Calculated properties

Eu2Ga3Ge (P-6m2) by r2SCAN -> magnetic moment 0.0 μ_B/atom
AsLaTe (P4/nmm) by PBE -> magnetic moment 0.0 μ_B/atom
Cr2O5V (C2/c) by r2SCAN+U -> magnetic moment 0.0 μ_B/atom
UPt2Au2 (I4/mmm) by r2SCAN -> magnetic moment 0.0 μ_B/atom
CoO6RuSb (P4_2nm) by r2SCAN+U -> magnetic moment 0.0 μ_B/atom
Fe2Mo2O10H3 (P-1) by r2SCAN+U -> magnetic moment 0.0 μ_B/atom
CuNaO6V2 (I222) by r2SCAN -> magnetic moment 0.0 μ_B/atom
Mn7Ge3 (I4/mmm) by r2SCAN -> magnetic moment 0.0 μ_B/atom
MgMnO6Y2 (P2_1/c) by PBE -> magnetic moment 0.0 μ_B/atom
Cs12Ag2S5 (C2/m) by PBE -> magnetic moment 0.0 μ_B/atom
Y(CO3)(OH)·H2O (Cc) by r2SCAN+rVV10 -> magnetic moment 0.0 μ_B/atom
CaScGeH (P-6m2) by PBE -> magnetic moment 0.0 μ_B/atom
SrCo2H7 (Cmmm) by r2SCAN -> magnetic moment 0.0 μ_B/atom
BiCl6KPb (F-43m) by r2SCAN+rVV10 -> magnetic moment 0.0 μ_B/atom
MgPtSi (Pnma) by r2SCAN -> magnetic moment 0.0 μ_B/atom
LiSb3Si2 (Imm2) by HSEsol -> magnetic moment 0.0 μ_B/atom
Bi3I3S2Se (P31m) by r2SCAN+D4 -> magnetic moment 0.0 μ_B/atom
zircon-type BO4Ta by r2SCAN -> magnetic moment 0.0 μ_B/atom
Li8SnSi (R3m) by r2SCAN -> magnetic moment 0.1 μ_B/atom
BNbRh (P-62m) by r2SCAN -> magnetic moment 0.0 μ_B/atom
Pd2SbSe3 (P2_1) by r2SCAN -> magnetic moment 0.0 μ_B/atom
Lu2InC (P63/mmc) by r2SCAN -> magnetic moment 0.0 μ_B/atom
CdMnO2 (P3m1) by r2SCAN+U -> magnetic moment 0.0 μ_B/atom
Sr2FeOsO6 (P-1) by r2SCAN -> magnetic moment 0.0 μ_B/atom